| compound | symmetry | case | functional | remark | result |
|---|---|---|---|---|---|
| Zn3WN4 | Pmn21 | Mn on Zn's site, site 4b at 0.25 0.33 0.5, in equilibrium with the phases into which the crystal would decompose | r2SCAN with HSE06 band edges | - | formation energy with Fermi level at valence band top (charge +2) -1.31 eV; formation energy with Fermi level at valence band top (charge +1) -0.66 eV; formation energy with Fermi level at valence band top (charge 0) 0.34 eV |
| WO3 | Pbcn | W vacancy, in the growth that favours it most | r2SCAN with HSE06 band edges | further charges may be stable | formation energy with Fermi level at valence band top (charge +2) 4.70 eV; formation energy with Fermi level at valence band top (charge +1) 6.20 eV; formation energy with Fermi level at valence band top (charge 0) 7.79 eV; formation energy with Fermi level at valence band top (charge -1) 9.37 eV; formation energy with Fermi level at valence band top (charge -2) 11.21 eV |
| ZrMo2O8 | C2/m | interstitial Zr, in the growth that favours it most | r2SCAN+rVV10 with HSE06 band edges | - | formation energy with Fermi level at valence band top (charge +4) -8.01 eV; formation energy with Fermi level at valence band top (charge +3) -5.10 eV; formation energy with Fermi level at valence band top (charge +1) 1.66 eV |
| Pb3ZrTi2O9 (lead zirconium titanium oxide) | Cm, No. 8 | substitutional aluminum on the titanium site (Al(Ti)), at (0.31, 0, 0.82) on Wyckoff site 2a, growth optimized to form this defect | r2SCAN with HSE06 band edges | - | formation energy with Fermi level at valence band top (charge 0) 1.52 eV |
| CuBS2 | I-42d | interstitial B, in the growth that favours it most | r2SCAN with HSE06 band edges | further charges may be stable | formation energy with Fermi level at valence band top (charge +3) 3.03 eV; formation energy with Fermi level at valence band top (charge +1) 2.13 eV; formation energy with Fermi level at valence band top (charge 0) 3.99 eV; formation energy with Fermi level at valence band top (charge -1) 5.47 eV; formation energy with Fermi level at valence band top (charge -2) 8.38 eV; formation energy with Fermi level at valence band top (charge -3) 11.17 eV |
| wolframite-type GaTaO4 | P2/c, No. 13 | substitutional titanium on the tantalum site (Ti(Ta)), in the growth regime where the defect forms most readily | r2SCAN with HSE06 band edges | further charges may be stable | formation energy with Fermi level at valence band top (charge +3) -0.60 eV; formation energy with Fermi level at valence band top (charge +2) 0.22 eV |
| Hf2ON2 | P1 | N on O's site, site 1a at 0.22 0.74 0.21, in the growth that favours it most | r2SCAN with HSE06 band edges | further charges may be stable | formation energy with Fermi level at valence band top (charge -1) 1.96 eV |
| MgGeO3 | Pbca | Al on Ge's site, site 8c at 0.19 0.03 0.84, in the growth that favours it most | r2SCAN with HSE06 band edges | - | formation energy with Fermi level at valence band top (charge 0) 2.12 eV; formation energy with Fermi level at valence band top (charge -1) 3.63 eV |
| Ge2ON2 | Cmc2_1, No. 36 | substitutional antimony on the germanium site (Sb(Ge)), Δμ from equilibrium with the host's decomposition products | r2SCAN with HSE06 band edges | - | formation energy with Fermi level at valence band top (charge +1) 0.10 eV |
| schafarzikite-type ZnSb2O4 | - | antimony on the zinc site (Sb(Zn)), in the growth regime where the defect forms most readily | r2SCAN with HSE06 band edges | - | formation energy with Fermi level at valence band top (charge +1) -0.37 eV |
| Ag2GeO3 | P2_12_12_1, No. 19 | substitutional chlorine on the oxygen site (Cl(O)), 4a position, fractional coordinates 0.15, 0.92, 0.96, equilibrated with the crystal's decomposition phases | r2SCAN with HSE06 band edges | further charges may be stable | formation energy with Fermi level at valence band top (charge +1) 1.03 eV |
| zircon-type LuVO4 | - | vacancy on the oxygen sublattice (v(O)), in the growth regime where the defect forms most readily | r2SCAN with HSE06 band edges | further charges may be stable | formation energy with Fermi level at valence band top (charge +2) -4.39 eV |
| BaLa2PdO5 (barium lanthanum palladium oxide) | P4/mbm, No. 127 | substitutional potassium on the barium site (K(Ba)), in the growth regime where the defect forms most readily | r2SCAN with HSE06 band edges | further charges may be stable | formation energy with Fermi level at valence band top (charge 0) 0.86 eV |
| Ba2TiSnO6 (barium titanium tin oxide) | Fm-3m, No. 225 | substitutional lanthanum on the barium site (La(Ba)), in the growth regime where the defect forms most readily | r2SCAN with HSE06 band edges | further charges may be stable | formation energy with Fermi level at valence band top (charge +1) -2.74 eV; formation energy with Fermi level at valence band top (charge 0) 1.01 eV |
| Ba(PF6)F | P-1, No. 2 | substitutional chlorine on the fluorine site (Cl(F)), most favourable growth environment for this defect, position 2i, (x, y, z) = (0.28, 0.59, 0.59) | r2SCAN with HSE06 band edges | further charges may be stable | formation energy with Fermi level at valence band top (charge 0) 0.73 eV |
| LaB3O6 | C2/c, No. 15 | substitutional germanium on the boron site (Ge(B)), 8f site at (0.23, 0.43, 0.08), most favorable growth conditions for the defect | r2SCAN with HSE06 band edges | - | formation energy with Fermi level at valence band top (charge +1) -1.97 eV |
| Hf3ZrO8 | P-1 | Mn on Hf's site, site 2i at 0.22 0.21 0.98, in the growth that favours it most | r2SCAN with HSE06 band edges | further charges may be stable | formation energy with Fermi level at valence band top (charge +3) 0.41 eV; formation energy with Fermi level at valence band top (charge +1) 0.54 eV; formation energy with Fermi level at valence band top (charge 0) 1.21 eV; formation energy with Fermi level at valence band top (charge -1) 3.65 eV; formation energy with Fermi level at valence band top (charge -2) 6.75 eV |
| Hf3N4 (hafnium nitride) | C2/m, No. 12 | nitrogen self-interstitial (N(i)), in the growth regime where the defect forms most readily | r2SCAN with HSE06 band edges | further charges may be stable | formation energy with Fermi level at valence band top (charge +3) 1.20 eV; formation energy with Fermi level at valence band top (charge +2) 1.54 eV |
| witherite (BaCO3) | Pnma | interstitial Ba, in the growth that favours it most | r2SCAN with HSE06 band edges | further charges may be stable | formation energy with Fermi level at valence band top (charge +2) -3.80 eV |
| ordered Mg0.75Zn0.25O | Cmmm, No. 65 | hydrogen in an interstitial position (H(i)), in the growth regime where the defect forms most readily | r2SCAN with HSE06 band edges | - | formation energy with Fermi level at valence band top (charge +1) -0.91 eV |
| YTa3N6 (yttrium tantalum nitride) | P2_1/m, No. 11 | vacancy on the yttrium sublattice (V(Y)), Δμ from equilibrium with the host's decomposition products | r2SCAN with HSE06 band edges | - | formation energy with Fermi level at valence band top (charge +1) 2.75 eV |
| CaTa2O(P4O13)(P2O7) | C2/m, No. 12 | substitutional lanthanum on the calcium site (La(Ca)), in the growth regime where the defect forms most readily | r2SCAN with HSE06 band edges | further charges may be stable | formation energy with Fermi level at valence band top (charge 0) 0.83 eV |
| scheelite-type DyNbO4 | - | niobium self-interstitial (Nb(i)), in the growth regime where the defect forms most readily | r2SCAN with HSE06 band edges | - | formation energy with Fermi level at valence band top (charge -1) 8.09 eV |
| norsethite BaMg(CO3)2 | R-3c, No. 167 | barium on the magnesium site (Ba(Mg)), in the growth regime where the defect forms most readily | r2SCAN with HSE06 band edges | further charges may be stable | formation energy with Fermi level at valence band top (charge +1) 0.91 eV; formation energy with Fermi level at valence band top (charge 0) 2.10 eV; formation energy with Fermi level at valence band top (charge -1) 7.40 eV |
| YAl7N8 (yttrium aluminum nitride) | Cm, No. 8 | nitrogen self-interstitial (N(i)), in the growth regime where the defect forms most readily | r2SCAN with HSE06 band edges | - | formation energy with Fermi level at valence band top (charge +3) 1.09 eV; formation energy with Fermi level at valence band top (charge +2) 1.11 eV |
| Hf3GeO8 | I-42m, No. 121 | hafnium on the germanium site (Hf(Ge)), in the growth regime where the defect forms most readily | r2SCAN with HSE06 band edges | further charges may be stable | formation energy with Fermi level at valence band top (charge 0) 0.85 eV |
| tetragonal BaTiO3 | - | substitutional arsenic on the oxygen site (As(O)), 1b position, fractional coordinates 0.5, 0.5, 0.04, optimal growth conditions for forming the defect | r2SCAN with HSE06 band edges | further charges may be stable; By its imaginary polar vibration the perfect crystal would distort at 0 K, and these numbers are for the undistorted form | formation energy with Fermi level at valence band top (charge +3) -2.56 eV; formation energy with Fermi level at valence band top (charge +2) -0.02 eV; formation energy with Fermi level at valence band top (charge +1) 2.23 eV; formation energy with Fermi level at valence band top (charge 0) 4.67 eV; formation energy with Fermi level at valence band top (charge -1) 7.06 eV |
| SbO2F | Cc | Mo on Sb's site, in equilibrium with the phases into which the crystal would decompose | r2SCAN with HSE06 band edges | further charges may be stable | formation energy with Fermi level at valence band top (charge 0) 0.27 eV |
| Ba4Ga2O7 (barium gallium oxide) | P2_1/c, No. 14 | substitutional tin on the gallium site (Sn(Ga)), 4e site, x = 0.07, y = 0.07, z = 0.2, in the growth limit that most favours the defect | r2SCAN with HSE06 band edges | further charges may be stable | formation energy with Fermi level at valence band top (charge 0) 1.37 eV |
| Bi2S6O21 | P-1, No. 2 | substitutional tin on the bismuth site (Sn(Bi)), most favourable growth environment for this defect, position 2i, (x, y, z) = (0.33, 0.41, 0.72) | r2SCAN with HSE06 band edges | - | formation energy with Fermi level at valence band top (charge +1) -1.36 eV |
| pyrochlore In2Ge2O7 | - | vacancy on the germanium sublattice (V(Ge)), in the growth regime where the defect forms most readily | r2SCAN with HSE06 band edges | - | formation energy with Fermi level at valence band top (charge +4) 1.43 eV |
| tetragonal zircon BiVO4 | - | vanadium on the bismuth site, in the growth regime where the defect forms most readily | r2SCAN with HSE06 band edges | - | formation energy with Fermi level at valence band top (charge +2) -1.67 eV; formation energy with Fermi level at valence band top (charge +1) -0.24 eV; formation energy with Fermi level at valence band top (charge 0) 1.71 eV; formation energy with Fermi level at valence band top (charge -1) 4.49 eV |